DFT results

formula  case  functional  remark  formation energy relative to Rh(s), CH$_4$(g) and H$_2$(g) [eV]
Rh(cyclo[CCH$_2$CH$_2$CHCHCH$_2$CH$_2$CH]) adsorbed on Rh(211) precovered with 15.0 O atoms per nm²  simulation cell of 1.07 nm² in the surface plane  rev-vdW-DF2  this method missed its lab check on clean surfaces; the surface itself rearranges; the search may have missed a lower arrangement of the layer  7.54